First-principles data

1. BCl3 on bare beta-Si3N4(0001), coverage 0.67 per nm², reacted: split into BCl2 (on N and Si) and Cl (on Si), 1 B-Cl bond opened: ωB97M-V//r2SCAN+rVV10 (remark: not checked against measurements; the surface is metastable, as it has a lower form; other products may be lower) reactive adsorption energy from the gas (negative if exothermic) -4.51 eV